Calculated properties

the gas-phase reaction Ir(MeCp)(CO)2 + H2 → IrH(CO)2 + MeCpH was studied in r2SCAN-D4//PBE0-D3(BJ) (remark: not checked against measurements), where its ΔH(298 K) of reaction equals 201.2 kJ/mol. the gas-phase reaction Al(CH3CH(CH2)CH3)3 → Al(CH3CH(CH2)CH3) + CH3CH(CH3)CH2CH2CH(CH3)CH3 was studied in PBE0-D3(BJ) (remark: not checked against measurements), where its enthalpy change for the reaction at 298 K equals 141.1 kJ/mol and its ΔS at 298 K and 1 bar equals 189 J/(mol K). Within CCSD(T)//ωB97X-D3(BJ), the silylation channel of the gas-phase Al(CH3)2Cl + SiH4 reaction leading to Al(SiH3)(CH3)2 + HCl (remark: not checked against measurements) is found to have a molar reaction enthalpy ΔrH at T = 298 K of 171.3 kJ/mol. the formation of Al(SiCl3)Cl2 from AlCl3 and SiCl2 via gas-phase insertion was studied in PBE0-D3(BJ)//ωB97X-D3(BJ), where its molar reaction enthalpy ΔrH at T = 298 K equals -104.4 kJ/mol.